We ran DFT-r2SCAN on Zr48Be [P-31m] (non-spin-polarized) and found that its theoretical density is 6.39 g cm⁻³, its cohesive energy is 5.61 eV/atom and its DOS(EF) is 0.84 per eV per atom.